Computed values

ZrTi3Zn8 (space group P3m1), Cu substituting for Zn (site 1 of 4), 1 in 24
functional: r²SCAN+D3(BJ)
N(E) within ~0.4 eV of EF: 0.445 states/eV per atom
spin polarization near the Fermi level: -5.39 %
total spin moment per cell: 16.4 Bohr magnetons
max. atomic spin moment ms: 1.422 Bohr magnetons

PdZr₂Si₂ (space group P4/mbm, no. 127)
functional: HISS
N(E) within ~0.4 eV of EF: 0.268 states/eV per atom

CaAl2O4 (space group P21/m), Hg substituting for Al (site 2 of 2), 1 in 16
functional: HISS
calculated maximum bandgap in the neighbourhood of the Fermi energy: 3.866 eV
calculated ε(lowest unoccupied) − ε(highest occupied): 2.518 eV
total spin moment per cell: 1 Bohr magnetons
max. atomic spin moment ms: 0.307 Bohr magnetons

BiCuBa (space group I4₁md, no. 109), (110)-oriented surface, 10.0 Å film
functional: WC
electron affinity: 2.77 eV

ZnCuPd₃ (space group Cmcm, no. 63), (010)-oriented surface, 8.3 Å film
functional: r²SCAN
surface energy: 1.67 J/m2

CoTeBr (space group R3m, no. 160)
functional: HSE06
electron effective mass: 0.65 m_e

AuMgSr (space group Pnma, no. 62)
functional: GGA-PBEsol
incompressibility: 46 GPa

aluminium orthovanadate (AlVO₄) (space group C2/m, no. 12), (001)-oriented surface, 12.1 Å film
functional: HSE06
VBM depth below vacuum: 8.15 eV

L12 SnPt₃ (space group Pm3̄m, no. 221), (311)-oriented surface, 6.0 Å film
functional: LDA
N(E) within ~0.2 eV of EF: 0.688 states/eV per atom

Ga₃Pd₂Mg₂, (001)-oriented slab, about 12 Å thick (on the ordered crystal's own axes), with Al for the outermost Ga
functional: GGA-PBEsol
work function: 3.84 eV

YNi2In (space group R-3m), (11-20) surface, 8.8 Å film
functional: MACE-MPA-0 (machine-learned potential)
surface energy: 1.19 J/m2

RhCa₈ (space group Fm3̄m, no. 225), (111)-oriented surface, 19.1 Å film
functional: GGA-PBEsol
surface energy: 0.44 J/m2

Cu3Au-type Cu₃Pt, (111)-oriented surface, 4.2 Å film
functional: GGA-PBEsol
surface energy: 1.78 J/m2

Cu3Sn, (001) film, about 10 Å thick
functional: vdW-DF3-opt1
work function: 4.54 eV

ordered In₀.₈Al₀.₂As₀.₆Sb₀.₄ (space group R3m, no. 160), (112̄0)-oriented surface, 6.5 Å film
functional: GGA-PBEsol
calculated direct gap Eg,dir: 0.438 eV

ordered Sr₀.₇₅Ca₀.₂₅FeO₃ (space group P4/mmm, no. 123), Cu replacing Fe, 1 in 8
functional: GGA-PBEsol
N(E) within ~0.4 eV of EF: 0.238 states/eV per atom
spin polarization near the Fermi level: -28.41 %
total spin moment per cell: 23.68 Bohr magnetons
max. atomic spin moment ms: 2.694 Bohr magnetons